Computed values

Calculations on a (001)-oriented Sc2Mo surface [P2_1/m] with r2SCAN meta-GGA yield a work function Φ of 2.75 eV.
Calculations on a (10-10)-oriented Th5RuSb3 surface [P6_3/mcm] with r²SCAN+rVV10 yield a work function Φ of 3.77 eV.